tetragonal Zn2AuTa [P4/mmm, tetragonal] by r²SCAN -> shear modulus 55.6 GPa, Young's modulus 149 GPa, Poisson ratio 0.34, density 13.5 g/cm³, hydrostatic bulk modulus 153 GPa, universal anisotropy index 1.3
monoclinic Ce4B2N5 [C2/m, monoclinic] by r²SCAN -> shear modulus 90.9 GPa, Young's modulus 224 GPa, Poisson ratio 0.23, density 7.18 g/cm³, hydrostatic bulk modulus 138 GPa, universal anisotropy index 0.16 [experiment: Ce4B2N5 (monoclinic): density 7.03 g/cm³ (calculated from X-ray cell)]
Y2RuPt [P4/mmm] by r²SCAN -> shear modulus 53.0 GPa, Young's modulus 139 GPa, Poisson ratio 0.31, density 9.72 g/cm³, hydrostatic bulk modulus 122 GPa, universal anisotropy index 0.17
monoclinic C10H10Cl2 [P21, monoclinic] by r2SCAN+rVV10 -> shear modulus 5.8 GPa, Young's modulus 15.1 GPa, Poisson ratio 0.30, density 1.54 g/cm³, hydrostatic bulk modulus 12.4 GPa, universal anisotropy index 1.3
triclinic C34H22N6O14Zn4 [P-1, triclinic] by r2SCAN+rVV10 -> shear modulus 12.9 GPa, Young's modulus 34.8 GPa, Poisson ratio 0.35, density 2.13 g/cm³, hydrostatic bulk modulus 28.2 GPa, universal anisotropy index 7.2
tetragonal PdMo2Ti3 [P4/mmm, tetragonal] by r²SCAN -> shear modulus 31.1 GPa, Young's modulus 88.2 GPa, Poisson ratio 0.42, density 7.80 g/cm³, hydrostatic bulk modulus 175 GPa, universal anisotropy index 2.2
tetragonal Au2Pd4La [I4/mmm, tetragonal] by r²SCAN -> shear modulus 34.1 GPa, Young's modulus 94.6 GPa, Poisson ratio 0.39, density 12.5 g/cm³, hydrostatic bulk modulus 139 GPa, universal anisotropy index 0.90
tetragonal In6Ni4Y [I-42m, tetragonal] by r²SCAN -> shear modulus 56.4 GPa, Young's modulus 142 GPa, Poisson ratio 0.26, density 8.04 g/cm³, hydrostatic bulk modulus 98.4 GPa, universal anisotropy index 0.23
monoclinic Ga2RhLa8 [C2/m, monoclinic] by r²SCAN -> shear modulus 11.9 GPa, Young's modulus 32.2 GPa, Poisson ratio 0.35, density 6.77 g/cm³, hydrostatic bulk modulus 33.4 GPa, universal anisotropy index 2.5
orthorhombic Ir2RhZr3 [Immm, orthorhombic] by r²SCAN -> shear modulus 58.0 GPa, Young's modulus 158 GPa, Poisson ratio 0.36, density 11.5 g/cm³, hydrostatic bulk modulus 188 GPa, universal anisotropy index 1.7
tetragonal In2ZnIrBa [P4/mmm, tetragonal] by r²SCAN -> shear modulus 33.4 GPa, Young's modulus 86.8 GPa, Poisson ratio 0.30, density 7.85 g/cm³, hydrostatic bulk modulus 71.4 GPa, universal anisotropy index 4.3
monoclinic C5H8O5Zn [P21/c, monoclinic] by r2SCAN+rVV10 -> shear modulus 12.6 GPa, Young's modulus 32.6 GPa, Poisson ratio 0.29, density 2.14 g/cm³, hydrostatic bulk modulus 23.0 GPa, universal anisotropy index 3.0